Calculated properties

DFT (LDA) gives B20 CoSi in P2₁3 (compare: mixture) a LDA-calculated energy gap of 0.00 eV. DFT (LDA) gives Mn₁₅FeV₄N₂₀ (manganese iron vanadium nitride) in P4/m (compare: mixture) a LDA-calculated energy gap of 0.00 eV. DFT (LDA) predicts that NbZnAl2 in P4/mmm (compare: mixture) has a LDA-calculated energy gap of 0.00 eV. DFT (LDA) predicts that Sc₅Ta₂N₅ (scandium tantalum nitride) in I4/mmm (compare: mixture) has a LDA-calculated energy gap of 0.00 eV. DFT (LDA) predicts that WB6O12 in R-3 (compare: mixture) has a LDA-calculated energy gap of 3.53 eV.